Computed values

[r2SCAN] fcc Ir(100) under a thin melt-quenched Ru layer, layer of 27 atoms per nm², mean of 2 samples, 118 Å² surface cell (remark: a learned potential made the layer): mean Ir-Ru bond length between added atoms and the substrate = 2.73 Å